Calculated properties

SnSiO4 in Cmmm; WC; calculated minimum direct band gap 2.131 eV
InCu4Sc in F-43m, No. 216; HSE06; wavenumber of the lowest-lying optical phonon at the Brillouin zone centre (negative if imaginary) 101.2 cm-1
ordered Sn0.875Si0.125 in R3m, No. 160, biaxially strained by -0.75% in the (11-20) plane; MS-PBEl; density of states within about 0.2 eV of the Fermi energy 0.054 states/eV per atom
ordered Sr0.5Ca0.5RuSi0.25Ge0.75 in I4mm, No. 107, biaxially strained by +0.8% in the (001) plane; PBEsol+DMFT; largest long-lived d-shell local moment in the paramagnetic state 0.045 Bohr magnetons; largest instantaneous d-shell magnetic moment 1.401 Bohr magnetons; quasiparticle mass enhancement 1.073
Ga3RuMg2 in R-3m, No. 166, under biaxial strain of -3% in the (0001) plane, other dimensions fixed; LDA; density of states within about 0.2 eV of the Fermi energy 0.362 states/eV per atom
Al2Ru in I4/mmm, No. 139, uniaxial strain ∥ [110]: -2.25%, transverse dimensions constant; MACE-MPA-0 (machine-learned potential); wavenumber of the lowest-lying optical phonon at the Brillouin zone centre (negative if imaginary) 238.9 cm-1
GaCuTa4 in I422, No. 97; r2SCAN; wavenumber of the lowest-lying optical phonon at the Brillouin zone centre (negative if imaginary) 81.63 cm-1
Zr2TaC2 in C2/c; PBEsol (remark: without LO-TO splitting); highest Γ-point phonon frequency 661 cm-1